- In2Sb2SeTe5 (space group Cm), on the lattice of Bi2Sb2SeTe5: PBE+D3(BJ) ⟨dNN⟩ 2.829 Å, average In-site bond length (5 nearest neighbors) 2.935 Å